DFT results

MgTiAg4 (#65) by HSE03 -> density of states within about 0.4 eV of the Fermi level 0.385 states/eV per atom
FeBe3 (#123) by PBEsol (remark: not the ground state) -> density of states within about 0.4 eV of the Fermi level 0.526 states/eV per atom, largest spin moment on one atom 1.000 μB
InAl2N2P (#8) by HSE12s -> density of states within about 0.4 eV of the Fermi level 0.041 states/eV per atom
Ga2Al4N3As3 (Cm), +0.8% uniaxial strain along [100] by r2SCAN -> density of states within about 0.4 eV of the Fermi level 0.052 states/eV per atom
CdPbGe2P4 (I-4) by PBEsol -> density of states within about 0.4 eV of the Fermi level 0.204 states/eV per atom, highest zone-centre vibration of the computed cell 369.9 cm⁻¹
In4SbN3 (#215) by HSE06 -> density of states within about 0.4 eV of the Fermi level 0.260 states/eV per atom
SnCSi6 (#8) by HLE17 -> density of states within about 0.4 eV of the Fermi level 0.095 states/eV per atom
HfCu (#67) by optB88-vdW -> density of states within about 0.4 eV of the Fermi level 0.525 states/eV per atom
LiCa3Ru2Ga6 (#160) by optB88-vdW -> density of states within about 0.4 eV of the Fermi level 0.575 states/eV per atom
Al6GaN3As4 (R3m) by GAM -> density of states within about 0.4 eV of the Fermi level 0.065 states/eV per atom
FeS (#194) by optPBE-vdW -> density of states within about 0.4 eV of the Fermi level 1.183 states/eV per atom
W2V2Ge3Si5 (#99) by r2SCAN+rVV10 -> density of states within about 0.4 eV of the Fermi level 0.305 states/eV per atom
Co2Pt3Cu (P4/mmm) by WC -> density of states within about 0.4 eV of the Fermi level 1.000 states/eV per atom, spin polarisation near the Fermi level -46.29 %, largest spin moment on one atom 1.956 μB
Sr6Ag3AlSn2 (#5) by AM05 -> density of states within about 0.4 eV of the Fermi level 0.705 states/eV per atom
Hf4ZrS9Te (P3m1), +3% uniaxial strain along [11-20], other dimensions held by HSE06+D3(BJ) -> density of states within about 0.4 eV of the Fermi level 0.151 states/eV per atom, energy relative to the unstrained cell 8.492 meV/atom, uniaxial stress, positive in tension 4.059 GPa
La5Cu (#123) by r2SCAN+rVV10+SOC -> density of states within about 0.4 eV of the Fermi level 1.332 states/eV per atom
Ti2WC2Si (#187) by MS-B86bl -> density of states within about 0.4 eV of the Fermi level 0.395 states/eV per atom
Pt6ZnGa (Cmmm) by SCAN+rVV10 -> density of states within about 0.4 eV of the Fermi level 0.895 states/eV per atom
Ag3SbO4 (#218), under uniaxial strain of +2% in the [110] direction by PBEsol -> density of states within about 0.4 eV of the Fermi level 0.364 states/eV per atom, energy relative to the unstrained cell -0.022 meV/atom, uniaxial stress, positive in tension 0.326 GPa
Ti2PtSi2 (C2/m) by r2SCAN -> density of states within about 0.4 eV of the Fermi level 0.633 states/eV per atom, highest zone-centre vibration of the computed cell 526.2 cm⁻¹
NbS2 (#194) by SCAN+rVV10 -> density of states within about 0.4 eV of the Fermi level 0.577 states/eV per atom
LaOs2Si2 (#139), in the unit cell of TbOs2Si2 by HSE06 -> density of states within about 0.4 eV of the Fermi level 0.362 states/eV per atom
ordered Ba0.5Ca1.5La (#123) by PBEsol -> density of states within about 0.4 eV of the Fermi level 1.478 states/eV per atom, highest zone-centre vibration of the computed cell 156.1 cm⁻¹
Sc3SiTe2 (#12) by mBEEF -> density of states within about 0.4 eV of the Fermi level 0.410 states/eV per atom
Co2NiIn3 (#123) by LDA -> density of states within about 0.4 eV of the Fermi level 0.777 states/eV per atom, spin polarisation near the Fermi level -10.78 %, largest spin moment on one atom 0.504 μB
CrNi4 (#87) by LDA -> density of states within about 0.4 eV of the Fermi level 1.341 states/eV per atom
Ta3Au2 (#139) by PBEsol -> density of states within about 0.4 eV of the Fermi level 0.592 states/eV per atom
HfMoGe (#62), (100)-plane biaxial strain: +1.5% by AM05 -> density of states within about 0.4 eV of the Fermi level 0.488 states/eV per atom
Ba2Ga3Si (#191), (11-20)-plane biaxial strain: -3% by LDA -> density of states within about 0.4 eV of the Fermi level 0.487 states/eV per atom
TaNb2AlB8 (#191) by HSE06 -> density of states within about 0.4 eV of the Fermi level 0.209 states/eV per atom
CdZn2OTe2 (Imm2) by PBEsol -> density of states within about 0.4 eV of the Fermi level 0.074 states/eV per atom, highest zone-centre vibration of the computed cell 350.0 cm⁻¹
FeNiPt8 (#10) by HSE06 -> density of states within about 0.4 eV of the Fermi level 0.546 states/eV per atom, spin polarisation near the Fermi level -34.76 %, largest spin moment on one atom 3.601 μB